DFT results

[r2SCAN on HSE06 geometries] c-boron nitride, interstitial nitrogen (N_i), charge 0, spin 1/2, about D2 symmetry, nucleus: B with 4 N at 1.56 to 1.59 Å, 2.84 Å from the atom with the most spin, mean of 4 alike (remark: in a test radical the isotropic part was over 25% off the all-electron value): a_iso(¹¹B) = 0.52 MHz, axial part b of the boron-11 hyperfine tensor (where A∥ = a + 2b) = 0.82 MHz
[r2SCAN+rVV10 + SOC] Ta on Mo's site beside O on S's site in free-standing monolayer 2H-MoS2 (remark: such values missed their lab check): trap level E_t − E_v (+/0) = -0.25 eV, trap depth E_c − E_t (+/0) = 1.98 eV, (+1/0) charge transition level relative to the vacuum level = -6.38 eV, trap level E_t − E_v (0/−) = 0.62 eV, trap depth E_c − E_t (0/−) = 1.11 eV, (0/-1) charge transition level relative to the vacuum level = -5.51 eV
[DFT-HSE06] indium gallium zinc oxide (InGaZnO4) (P2/m), hydrogen-vacancy pair (H_i–Va_Zn), with its cations ordered, in its lowest form at each charge (remark: not checked against measurements): change in defect formation energy at -1.5% volumetric strain under hydrostatic deformation, charge state -1, Fermi level at the VBM = -60 meV, change in defect formation energy at +1.5% volumetric strain under hydrostatic deformation, charge state -1, Fermi level at the VBM = 36 meV, strain-induced shift in formation energy under -2% in-plane biaxial strain on (001), q = -1, E_F = E_VBM = 206 meV, strain-induced shift in formation energy under +2% in-plane biaxial strain on (001), q = -1, E_F = E_VBM = -248 meV, change in defect formation energy at -1% strain under uniaxial stress along [100], charge state -1, Fermi level at the VBM = 33 meV, change in defect formation energy at +1% strain under uniaxial stress along [100], charge state -1, Fermi level at the VBM = -36 meV
[DFT-r2SCAN] S substituting for Si at the (111) twin boundary in MnP-type NiSi, one solute atom per 1.14 nm² (remark: not checked against measurements; the cut leaves faces that lie above the crystal's plain ones): Rice-Wang change in work of separation per solute atom, solute at its most stable site on either fracture surface (negative if embrittling) = -1.80 eV, change in ideal work of separation per area, solute in its most stable free-surface site on either side = -0.25 J m⁻², segregation energy at the free surface for the solute in its preferred site on either fracture surface, zero at a substitutional site in bulk NiSi (negative = segregates) = -2.36 eV
[ωB97X-D3(BJ)] gaseous MoCl2(NH2), name: amidodichloromolybdenum: ZPE = 0.754 eV, lowest normal-mode frequency (harmonic) = 98 cm⁻¹, max. harmonic vib. freq. = 3643 cm⁻¹
[ωB97M-V//PBE0-D3(BJ)] gas-phase reaction NbEt5 + NH3 → NbEt4(NH2) + C2H6 (remark: not checked against measurements): 298 K reaction enthalpy = -97.2 kJ/mol, ΔG (298 K, 1 bar) = -100 kJ/mol, ΔG (500 K, 1 bar) = -101 kJ/mol, ΔG (700 K, 1 bar) = -102 kJ/mol
[DFT-r2SCAN] amorphous In-Zn oxide (In:Zn = 1:2), O atom (bonded to 1 In and 3 Zn at 1.88 to 2.09 Å), defect-free, quenched sample 2 (remark: such values missed their lab check; a learned potential made the glass): C_Q(¹⁷O) = 2.32 MHz, electric-field-gradient (EFG) asymmetry η = 0.37
[DFT-HSE06] Ga vacancy near the interface of Al2O3 on GaN(0001), 4.2 Å into the GaN from interface 2, the N face, (000-1), of GaN against Al2O3, at a site bonded to 4 N (remark: one site in one model): total spin magnetic moment (q = -3) = 0.00 Bohr magnetons, shortest N–N internuclear distance across the vacancy with defect charge q = -3 = 3.51 Å